crystal, space group, case, theory, work function Φ [eV]
YAgIn2, I4/mmm, (114) face, r²SCAN, 3.9